Computed values

When the (10-11) surface of AgAu in R-3m is calculated with r2SCAN meta-GGA, the work function φ is 4.66 eV.